crystal; system; functional; remark; Ga 2p chemical shift in binding energy, referenced to the average of all Ga sites in the defect-free film [eV]
amorphous InGaZnO4; "Ga atom (neighbours O at 1.86, 1.92, 1.94 and 1.96 Å; H at 1.65 Å; nearest metal Zn at 2.81 Å; 1.65 Å from the defect) at interstitial H (charge -1; as H on metal; nearest metals Ga at 1.7 Å, Zn at 1.7 Å, Zn at 2.8 Å, Ga at 3.1 Å and Zn at 3.2 Å)"; HSE06 ΔSCF on r2SCAN geometries; "not checked against measurements; a learned potential made the glass; usually not the lowest form at this charge; without the cell's charged background, about 0.2 eV higher per unit of positive charge"; -0.47